First-principles data

crystal; symmetry; theory; magnetic moment [μB per atom]
BaInMoF6; #147; r2SCAN+U; 0.0
Tl2VF6; #12; r2SCAN+U; 0.1
La2Co2GeSi; #99; r²SCAN; 0.0
NiPt8Cu2; #12; r²SCAN; 0.2